Simulation summary

PBE run on In₂GaP₃ (indium gallium phosphide) in Cmc2₁ finished: avg. distance from In to its 4 NNs = 2.576 angstrom
PBE+D3(BJ) run on In3GaSe4 in Pm finished: avg. distance from In to its 4 NNs = 2.674 angstrom, avg. distance from Ga to its 4 NNs = 2.542 angstrom
PBEsol run on AlInGa8Sb10 in Pm finished: avg. distance from In to its 4 NNs = 2.775 angstrom, avg. distance from Al to its 4 NNs = 2.657 angstrom
PBE run on Y₂In₂Ga₃AlN₈ in Pm finished: avg. distance from In to its 4 NNs = 2.180 angstrom, avg. distance from Y to its 4 NNs = 2.206 angstrom
PBEsol run on InAlSe₃ (indium aluminum selenide) in Cc finished: avg. distance from In to its 4 NNs = 2.610 angstrom
PBE run on YInGa4Al2N8 in Cm finished: avg. distance from In to its 4 NNs = 2.156 angstrom, avg. distance from Y to its 4 NNs = 2.209 angstrom
LDA run on InGa₄AlSb₆ (indium gallium aluminum antimonide) in Pm finished: avg. distance from In to its 4 NNs = 2.753 angstrom, avg. distance from Ga to its 4 NNs = 2.636 angstrom
PBE run on Al₂InGaN₄ (aluminum indium gallium nitride) in Pm finished: avg. distance from In to its 4 NNs = 2.138 angstrom, avg. distance from Al to its 4 NNs = 1.917 angstrom